Computed values

crystal, symmetry, theory, volume [Å³ per atom]
Na2PdBr6, "R-3, no. 148", LDA, 25.0